Calculated properties

transition-state theory on optB88-vdW//r2SCAN+rVV10 (no better than guessing on published processes) run on adsorbate-free TiN(100) versus a-Si₃N₄ with coverages of 4.3 NH₂ nm⁻² and 4.3 NH nm⁻², initial uptake of tricarbonyl(2,3-dimethylbutadiene)ruthenium after the inhibitor butanal (100 Pa; a full layer wherever it stays), P_prec = 10 Pa (remark: r2SCAN+rVV10 missed its lab check on sticking probabilities; first steps on ideal surfaces, not a film's selectivity; one patch of a glass that a learned potential made; the slab has a lower form; this approach missed its lab check on selectivity; uptake on TiN(100) is rough) finished: decimal log of the ratio of uptake rates on TiN(100) and on Si₃N₄ at 150 °C = -20.0, decimal log of the ratio of uptake rates on TiN(100) and on Si₃N₄ at 250 °C = -16.8, decimal log of the ratio of uptake rates on TiN(100) and on Si₃N₄ at 350 °C = -14.6